First-principles data

| compound | system | theory | remark | result |
|---|---|---|---|---|
| amorphous In-Ga-Zn oxide (In:Ga:Zn = 2:1:3) | O atom (bonded to 2 In and 1 Ga at 1.84 to 2.28 Å), defect-free, quenched sample 2 | r²SCAN | such values missed their lab check; a learned potential made the glass; the sign means little, as η is near 1 | ¹⁷O quadrupolar coupling constant C_Q -3.96 MHz; asymmetry parameter of the nuclear quadrupole interaction 0.93 |
| amorphous In-Zn-O with In:Zn = 1:1 | O atom (bonded to 4 In; 2.38 Å from the defect) at an O vacancy holding one H (charge +1; as H on metal; the missing O was bonded to 4 In; nearest metals In at 2.1 Å, In at 2.2 Å, In at 2.2 Å, In at 2.4 Å and Zn at 3.5 Å) | r²SCAN | such values missed their lab check; a learned potential made the glass; the sign means little, as η is near 1 | ¹⁷O quadrupolar coupling constant C_Q 2.05 MHz; asymmetry parameter of the nuclear quadrupole interaction 0.94 |
| Ga$_{2}$O$_{3}$ in the amorphous phase | O atom (bonded to 3 Ga at 1.85 to 1.96 Å), defect-free quenched configuration #4 | HSE06 on r²SCAN geometries | such values missed their lab check; a learned potential made the glass | ¹⁷O quadrupolar coupling constant C_Q 6.05 MHz |
| amorphous InGaZnO4 of low density (4.75 g/cm³) | O atom (bonded to 2 In and 1 Zn; to 2 In, 1 Ga and 1 Zn without the defect; 3.28 Å from the defect) at interstitial H (charge +1; as a hydroxyl; nearest metals In at 2.6 Å, In at 2.6 Å, Zn at 2.8 Å, In at 2.8 Å and Zn at 3.0 Å) | r²SCAN | such values missed their lab check; a learned potential made the glass | ¹⁷O quadrupolar coupling constant C_Q 4.42 MHz; asymmetry parameter of the nuclear quadrupole interaction 0.28 |
| a-InGaZnO (In:Ga:Zn = 4:1:1) | O atom (bonded to 3 In and 1 Zn at 1.87 to 2.44 Å), defect-free quenched configuration #1 | HSE06 on r²SCAN geometries | such values missed their lab check; a learned potential made the glass | ¹⁷O quadrupolar coupling constant C_Q 2.70 MHz |
| amorphous In-Ga-Zn oxide (In:Ga:Zn = 5:1:3) | O atom (bonded to 3 In; 3.18 Å from the defect) at an O vacancy holding two H (charge +2; as one H on metal and a hydroxyl; the missing O was bonded to 3 In and 1 Zn; nearest metals In at 2.0 Å, In at 2.5 Å, In at 2.6 Å, Zn at 2.6 Å and In at 3.6 Å) | r²SCAN | such values missed their lab check; a learned potential made the glass | ¹⁷O quadrupolar coupling constant C_Q 6.18 MHz; asymmetry parameter of the nuclear quadrupole interaction 0.40 |
| a-InGaZnO (In:Ga:Zn = 1:1:4) | O atom (bonded to 1 In, 1 Ga and 2 Zn; 3.20 Å from the defect) at interstitial H (charge -1; as H on metal; nearest metals Zn at 1.6 Å, Zn at 1.7 Å, Zn at 2.9 Å, Ga at 3.2 Å and In at 3.5 Å) | r²SCAN | such values missed their lab check; a learned potential made the glass; usually not the lowest form at this charge; includes a lasting rearrangement of the glass | ¹⁷O quadrupolar coupling constant C_Q -2.16 MHz; asymmetry parameter of the nuclear quadrupole interaction 0.48 |
| amorphous Ga-Zn-O with Ga:Zn = 1:1 | O atom (bonded to 1 Ga and 3 Zn at 1.90 to 2.24 Å), defect-free quenched configuration #2 | r²SCAN with semicore states | such values missed their lab check; a learned potential made the glass | ¹⁷O quadrupolar coupling constant C_Q 3.34 MHz |
| a-InGaZnO (In:Ga:Zn = 2:1:1) | O atom (bonded to 2 In and 2 Zn; 3.41 Å from the defect) at interstitial H (charge -1; as H on metal; nearest metals In at 1.8 Å, In at 2.3 Å, Zn at 2.4 Å, Zn at 3.0 Å and Zn at 3.1 Å) | HSE06 on r²SCAN geometries | such values missed their lab check; a learned potential made the glass; usually not the lowest form at this charge | ¹⁷O quadrupolar coupling constant C_Q -2.83 MHz |
| a-InGaZnO (In:Ga:Zn = 1:1:2) | O atom (bonded to 2 Ga and 1 Zn; 3.74 Å from the defect) at interstitial H (charge -1; as H on metal; nearest metals Ga at 1.7 Å, In at 1.9 Å, Zn at 2.7 Å, In at 3.1 Å and Zn at 3.2 Å) | LAK on r²SCAN geometries | such values missed their lab check; a learned potential made the glass; usually not the lowest form at this charge | ¹⁷O quadrupolar coupling constant C_Q -4.47 MHz |
| amorphous In-Zn oxide (In:Zn = 1:3) | O atom (bonded to 2 In and 2 Zn; 2.70 Å from the defect) (the lower in coupling of 2 such) at interstitial H (charge -1; as a hydroxyl; nearest metals Zn at 2.2 Å, Zn at 2.3 Å, In at 2.5 Å, In at 2.6 Å and In at 2.6 Å) | HSE06 on r²SCAN geometries | such values missed their lab check; a learned potential made the glass; it may ionize in a larger cell; metals trap two of the electrons, and in HSE06 such forms are almost never as stable as charge +1; includes a lasting rearrangement of the glass | ¹⁷O quadrupolar coupling constant C_Q -1.03 MHz |
| a-InGaZnO (In:Ga:Zn = 1:3:2) | O atom (bonded to 3 In and 1 Zn; 3.20 Å from the defect) at an O vacancy (charge 0; the missing O was bonded to 1 In and 2 Ga; nearest metals Ga at 1.5 Å, Ga at 1.6 Å, In at 2.7 Å, Zn at 3.3 Å and In at 3.5 Å) | r²SCAN | such values missed their lab check; a learned potential made the glass | ¹⁷O quadrupolar coupling constant C_Q -2.83 MHz; asymmetry parameter of the nuclear quadrupole interaction 0.54 |